r2SCAN run on amorphous 1:3:2 indium-gallium-zinc oxide, Ga atom (bonded to 4 O; 3.59 Å from the defect) at interstitial H (charge +1; as a hydroxyl; nearest metals Zn at 2.2 Å, Zn at 2.4 Å, Ga at 2.4 Å, Zn at 2.5 Å and Zn at 2.5 Å) (remark: such values missed their lab check; a learned potential made the glass) finished: ⁷¹Ga quadrupole coupling C_Q (eQV_zz/h) = -13.3 MHz, EFG asymmetry parameter η = 0.82
HSE06 on r2SCAN geometries run on amorphous InGaZnO4 (cooled at 3 K/ps), Ga atom (bonded to 5 O at 1.89 to 2.10 Å), defect-free, quenched sample 1 (remark: such values missed their lab check; a learned potential made the glass) finished: ⁷¹Ga quadrupole coupling C_Q (eQV_zz/h) = -11.8 MHz
LAK on r2SCAN geometries run on amorphous In-Ga mixed oxide with a molar In-to-Ga ratio of 1:5, Ga atom (bonded to 6 O; 3.61 Å from the defect) at an O vacancy (charge +2; the missing O was bonded to 1 In and 3 Ga; nearest metals In at 2.0 Å, Ga at 2.2 Å, Ga at 2.4 Å, Ga at 2.8 Å and Ga at 3.3 Å) (remark: such values missed their lab check; a learned potential made the glass; includes a lasting rearrangement of the glass) finished: ⁷¹Ga quadrupole coupling C_Q (eQV_zz/h) = 15.1 MHz
r2SCAN run on amorphous Ga-Zn mixed oxide with a molar Ga-to-Zn ratio of 1:2, Ga atom (bonded to 4 O at 1.80 to 1.91 Å), defect-free, quenched sample 1 (remark: such values missed their lab check; a learned potential made the glass) finished: ⁷¹Ga quadrupole coupling C_Q (eQV_zz/h) = 17.9 MHz, EFG asymmetry parameter η = 0.51
r2SCAN run on amorphous 1:4:1 indium-gallium-zinc oxide, Ga atom (bonded to 4 O; 2.81 Å from the defect) at an O vacancy holding two H (charge +2; as one H on metal and a hydroxyl; the missing O was bonded to 3 Ga; nearest metals Ga at 1.8 Å, Ga at 2.4 Å, Ga at 2.8 Å, Ga at 2.9 Å and Ga at 3.1 Å) (remark: such values missed their lab check; a learned potential made the glass) finished: ⁷¹Ga quadrupole coupling C_Q (eQV_zz/h) = 18.8 MHz, EFG asymmetry parameter η = 0.77
r2SCAN run on amorphous Ga-Zn mixed oxide with a molar Ga-to-Zn ratio of 5:1, Ga atom (bonded to 5 O; 3.82 Å from the defect) at an O vacancy holding one H (charge +1; as H on metal; the missing O was bonded to 3 Ga; nearest metals Ga at 1.7 Å, Ga at 1.8 Å, Ga at 2.2 Å, Ga at 3.5 Å and Ga at 3.5 Å) (remark: such values missed their lab check; a learned potential made the glass) finished: ⁷¹Ga quadrupole coupling C_Q (eQV_zz/h) = 28.2 MHz, EFG asymmetry parameter η = 0.26
HSE06 on r2SCAN geometries run on amorphous Ga2O3, Ga atom (bonded to 4 O and 1 H; to 5 O without the defect; 1.77 Å from the defect) at an O vacancy holding one H (charge +1; as H on metal; the missing O was bonded to 3 Ga; nearest metals Ga at 1.8 Å, Ga at 1.9 Å, Ga at 2.4 Å, Ga at 3.3 Å and Ga at 3.6 Å) (remark: such values missed their lab check; a learned potential made the glass) finished: ⁷¹Ga quadrupole coupling C_Q (eQV_zz/h) = 10.3 MHz
r2SCAN run on amorphous 2:1:2 indium-gallium-zinc oxide, Ga atom (bonded to 4 O; to 5 O without the defect; 3.83 Å from the defect) at interstitial H (charge -1; as a hydroxyl; nearest metals Zn at 2.3 Å, In at 2.5 Å, Zn at 2.5 Å, In at 2.6 Å and Ga at 2.7 Å) (remark: such values missed their lab check; a learned potential made the glass; it may ionize in a larger cell; metals trap two of the electrons, and in HSE06 such forms are almost never as stable as charge +1; includes a lasting rearrangement of the glass) finished: ⁷¹Ga quadrupole coupling C_Q (eQV_zz/h) = 18.7 MHz, EFG asymmetry parameter η = 0.65
LAK on r2SCAN geometries run on amorphous 2:1:3 indium-gallium-zinc oxide, Ga atom (bonded to 4 O; 2.54 Å from the defect) at interstitial H (charge -1; as a hydroxyl; nearest metals Zn at 2.4 Å, Ga at 2.5 Å, In at 2.7 Å, In at 2.7 Å and In at 2.7 Å) (remark: such values missed their lab check; a learned potential made the glass; metals trap two of the electrons, and in HSE06 such forms are almost never as stable as charge +1; includes a lasting rearrangement of the glass) finished: ⁷¹Ga quadrupole coupling C_Q (eQV_zz/h) = 14.9 MHz
r2SCAN run on amorphous 2:2:1 indium-gallium-zinc oxide, Ga atom (bonded to 4 O; 3.30 Å from the defect) at interstitial H (charge -1; as a hydroxyl; nearest metals In at 2.6 Å, In at 2.6 Å, In at 2.8 Å, Zn at 3.1 Å and In at 3.2 Å) (remark: such values missed their lab check; a learned potential made the glass; metals trap two of the electrons, and in HSE06 such forms are almost never as stable as charge +1; includes a lasting rearrangement of the glass) finished: ⁷¹Ga quadrupole coupling C_Q (eQV_zz/h) = -18.4 MHz, EFG asymmetry parameter η = 0.48
r2SCAN run on amorphous 1:2:1 indium-gallium-zinc oxide, Ga atom (bonded to 4 O at 1.80 to 1.93 Å) (the higher in coupling of 2 such), defect-free, quenched sample 3 (remark: such values missed their lab check; a learned potential made the glass) finished: ⁷¹Ga quadrupole coupling C_Q (eQV_zz/h) = 16.9 MHz, EFG asymmetry parameter η = 0.78
LAK on r2SCAN geometries run on amorphous 2:3:1 indium-gallium-zinc oxide, Ga atom (bonded to 4 O at 1.79 to 1.98 Å), defect-free, quenched sample 1 (remark: such values missed their lab check; a learned potential made the glass) finished: ⁷¹Ga quadrupole coupling C_Q (eQV_zz/h) = -31.2 MHz
LAK on r2SCAN geometries run on amorphous In-Ga mixed oxide with a molar In-to-Ga ratio of 1:1, Ga atom (bonded to 5 O; to 4 O without the defect; 3.61 Å from the defect) at interstitial H (charge -1; as H on metal; nearest metals In at 1.7 Å, In at 2.0 Å, Ga at 3.2 Å, Ga at 3.5 Å and In at 3.5 Å) (remark: such values missed their lab check; a learned potential made the glass; usually not the lowest form at this charge; includes a lasting rearrangement of the glass) finished: ⁷¹Ga quadrupole coupling C_Q (eQV_zz/h) = -17.7 MHz
r2SCAN run on amorphous 3:1:2 indium-gallium-zinc oxide, Ga atom (bonded to 4 O; 2.77 Å from the defect) at an O vacancy holding two H (charge 0; as two H on metals; the missing O was bonded to 2 In and 1 Ga; nearest metals In at 1.8 Å, Ga at 2.1 Å, In at 2.4 Å, Ga at 3.1 Å and Zn at 3.4 Å) (remark: such values missed their lab check; a learned potential made the glass; includes a lasting rearrangement of the glass) finished: ⁷¹Ga quadrupole coupling C_Q (eQV_zz/h) = 18.9 MHz, EFG asymmetry parameter η = 0.80
HSE06 on r2SCAN geometries run on amorphous In-Ga-Zn oxide (In:Ga:Zn = 1:3:6), Ga atom (bonded to 4 O; 2.86 Å from the defect) at interstitial H (charge -1; as a hydroxyl; nearest metals Zn at 2.4 Å, Zn at 2.5 Å, Ga at 2.8 Å, Ga at 2.9 Å and Zn at 2.9 Å) (remark: such values missed their lab check; a learned potential made the glass; it may ionize in a larger cell; metals trap two of the electrons, and in HSE06 such forms are almost never as stable as charge +1) finished: ⁷¹Ga quadrupole coupling C_Q (eQV_zz/h) = 19.1 MHz
r2SCAN run on amorphous 3:1:1 indium-gallium-zinc oxide, Ga atom (bonded to 4 O; 3.86 Å from the defect) at interstitial H (charge -1; as H on metal; nearest metals Zn at 1.7 Å, In at 1.9 Å, In at 3.0 Å, In at 3.3 Å and Ga at 3.4 Å) (remark: such values missed their lab check; a learned potential made the glass; usually not the lowest form at this charge) finished: ⁷¹Ga quadrupole coupling C_Q (eQV_zz/h) = 20.0 MHz, EFG asymmetry parameter η = 0.52
HSE06 on r2SCAN geometries run on amorphous 3:2:1 indium-gallium-zinc oxide, Ga atom (bonded to 5 O at 1.84 to 2.11 Å), defect-free, quenched sample 1 (remark: such values missed their lab check; a learned potential made the glass) finished: ⁷¹Ga quadrupole coupling C_Q (eQV_zz/h) = 20.9 MHz
r2SCAN run on amorphous 5:1:6 indium-gallium-zinc oxide, Ga atom (bonded to 4 O; 2.87 Å from the defect) at interstitial H (charge +1; as a hydroxyl; nearest metals Zn at 2.2 Å, Zn at 2.5 Å, In at 2.6 Å, In at 2.7 Å and Ga at 2.9 Å) (remark: such values missed their lab check; a learned potential made the glass) finished: ⁷¹Ga quadrupole coupling C_Q (eQV_zz/h) = 9.0 MHz, EFG asymmetry parameter η = 0.61
r2SCAN run on amorphous 1:1:2 indium-gallium-zinc oxide, Ga atom (bonded to 6 O at 1.92 to 2.17 Å), defect-free, quenched sample 2 (remark: such values missed their lab check; a learned potential made the glass) finished: ⁷¹Ga quadrupole coupling C_Q (eQV_zz/h) = -8.5 MHz, EFG asymmetry parameter η = 0.83
r2SCAN with semicore states run on amorphous 4:2:3 indium-gallium-zinc oxide, Ga atom (bonded to 4 O at 1.82 to 1.90 Å), defect-free, quenched sample 4 (remark: such values missed their lab check; a learned potential made the glass) finished: ⁷¹Ga quadrupole coupling C_Q (eQV_zz/h) = 18.6 MHz
LAK on r2SCAN geometries run on amorphous 1:1:4 indium-gallium-zinc oxide, Ga atom (bonded to 4 O; 3.06 Å from the defect) at an O vacancy holding one H (charge -1; as H on metal; the missing O was bonded to 1 In and 2 Zn; nearest metals Zn at 1.9 Å, Zn at 1.9 Å, In at 2.5 Å, Zn at 3.0 Å and Ga at 3.1 Å) (remark: such values missed their lab check; a learned potential made the glass; metals trap two of the electrons, and in HSE06 such forms are almost never as stable as charge +1; includes a lasting rearrangement of the glass) finished: ⁷¹Ga quadrupole coupling C_Q (eQV_zz/h) = 21.8 MHz